Simulation summary

formula & system & functional & remark & Mg 2p3/2 BE (vs. E$_{vac}$ of the adsorbate-free surface, one-point calibration to experiment) [eV] \\
\hline
hydroxylated MgO(111), with 13.1 bridging OH per nm² & surface Mg atom (bonded to 5 O, and to F of the adsorbate; 1.1 Å below the adsorbate-free surface's top heavy atom; Mg-O 2.01 to 2.12 Å, Mg-adsorbate F 1.98 Å; one of 2 alike) beside reacted WF6 (split into F5OW (with O from the slab, with no bond to the surface) and F (on Mg)), coverage 1.09 per nm² & HSE06 ΔSCF on r2SCAN+rVV10 geometries & its lab check passed, but had no case like this; its calibration, in a metal, may not carry over; other products may be lower & 51.63 \\